Simulation summary

CsFe2P5O16 (Pc) was studied in r²SCAN+U, where its effective hole mass along a direction tilted 5° from the c axis equals 24 m_0 and its hole eff. mass (b direction) equals 24 m_0. Ge4SeS3 (Pm) was studied in r²SCAN+rVV10, where its a-axis hole effective mass equals 0.26 m_0, its hole eff. mass (b direction) equals 0.32 m_0 and its hole effective mass along the c axis equals 5.2 m_0. SrPH (P2_1/m) was studied in r2SCAN, where its hole mass 24° off the bc-plane normal equals 0.56 m_0 and its effective mass of holes in the plane normal to that direction equals 0.50 m_0. AcP3N6 (Ibam) was studied in r2SCAN, where its hole effective mass along the c axis equals 0.56 m_0, its hole eff. mass (b direction) equals 1.5 m_0 and its a-axis hole effective mass equals 19 m_0. Within r2SCAN, BaSrLaBiO6 (Pc) is found to have a hole eff. mass (b direction) of 4.9 m_0, a hole effective mass along a direction 14° from [10−1] of 6.1 m_0 and a hole effective mass along a direction 21° from [101] of 11 m_0. MnCr2Se3S (Cm) was studied in r2SCAN, where its hole effective mass m_h* at 30° from the (001) normal equals 0.96 m_0, its hole eff. mass (b direction) equals 1.6 m_0 and its hole effective mass along a direction 11° from [10−1] equals 1.8 m_0. Within r²SCAN+rVV10, PbMgIn2Br6 (R3) is found to have an ab-plane hole mass of 4.4 m_0 and a hole effective mass along the c axis of 1.2 m_0. BaRh(SO4)2 (P-1) was studied in r2SCAN, where its valence-band hole effective mass at an angle of 3° to a equals 4.5 m_0 and its hole effective mass at 4° from the normal to the ac plane equals 45 m_0.